First-principles data

TM predicts that a V_Pt (q = 0) center (next to 3 Co, 4 Fe, 1 Ni and 4 Pt) in monoclinic Fe3Co2Pt3Ni4 [Pm] (cell size N_atoms = 24) has a D(E) averaged from about 0.4 eV below to about 0.4 eV above EF of 0.750 states/eV per atom, a spin polarization near EF of -50.99 %, a total magnetic moment per cell of 31.94 μB and a maximum local spin moment of 3.013 μB.